Calculated properties

PET-OMAD-S (machine-learned potential) run on Al6P2AsSb3 [#156] finished: elastic constant C44 = 26.92 GPa, Poisson's ratio (Hill average) = 0.288, Vickers hardness (empirical estimate) = 4.605 GPa, longitudinal speed of sound in a polycrystal = 5.275 km/s, transverse speed of sound in a polycrystal = 2.877 km/s, elastic Debye temperature = 327.0 K
PET-OMAD-S (machine-learned potential) run on Rb2YScSe4 [P2/m], -1.2% uniaxial strain along [001] finished: volume = 28.0 Å³ per atom
SevenNet-0 (machine-learned potential) run on Ti2SiGeO8 [I-4m2] finished: shear modulus (Hill average) = 65.05 GPa, Young's modulus (Hill average) = 178.2 GPa, elastic constant C11 = 339.9 GPa, elastic constant C12 = 162.7 GPa, elastic constant C13 = 156.3 GPa, elastic constant C33 = 425.8 GPa
DFT (PBEsol) run on ordered Hf0.5Zr1.5N2Se [#8] finished: static permittivity = 25.5
r2SCAN meta-GGA run on FeAuF6 [#148], ε_biax = -0.8% in the (10-10) plane finished: lowest optical phonon at the zone centre (negative if imaginary) = 118.1 cm⁻¹
BEEF-vdW run on Ba3PtO4 [#139], ε_biax = -1% in the (001) plane (remark: without LO-TO splitting) finished: top optical phonon = 607 cm⁻¹
DFT (PBEsol) run on Ti3NbZn2 [P4/mmm] finished: resistivity times mean free path, ρλ (in the basal plane) = 7.446 10⁻¹⁶ Ω m², resistivity times mean free path, ρλ (along c) = 21.12 10⁻¹⁶ Ω m², Poisson's ratio (Hill average) = 0.361
rev-vdW-DF2 run on orthorhombic SiS2 [#72] finished: lowest optical phonon at the zone centre (negative if imaginary) = 84.81 cm⁻¹
PET-MAD-S 1.6 (machine-learned potential) run on PbZn4Se3Te2 [#160], in the CdZn4Se3Te2 lattice (remark: without LO-TO splitting) finished: top optical phonon = 236 cm⁻¹
N12 run on Nb3V3C2N4 [#156] finished: density of states within about 0.4 eV of the Fermi level = 0.592 states/eV per atom
DFT-LDA run on AlNbO4 [#216] (remark: without LO-TO splitting) finished: top optical phonon = 1051 cm⁻¹
r2SCAN meta-GGA run on SrAg2GeSi [#42] finished: density of states within about 0.4 eV of the Fermi level = 0.304 states/eV per atom
MS-PBEl run on MgCu2SnTe4 [#111] finished: calculated band gap = 0.00 eV
r2SCAN meta-GGA run on SrHfPd2Al [#119] finished: resistivity times mean free path, ρλ (along c) = 18.33 10⁻¹⁶ Ω m²
MACE-MPA-0 (machine-learned potential) run on Sr4ZnTl [#123] (remark: without LO-TO splitting) finished: top optical phonon = 101 cm⁻¹
HSE06 hybrid DFT run on BaCdAu2Zn [#22] finished: density of states within about 0.2 eV of the Fermi level = 0.372 states/eV per atom